Compound; Symmetry; Method; E_form [eV/atom]
cesium lutetium manganese oxide (CsLuMnO3); Cmcm, no. 63; r2SCAN+U; -2.6
Yb-Pt-Pb compound Yb2Pt2Pb; P4/mbm, no. 127; r2SCAN; -1.0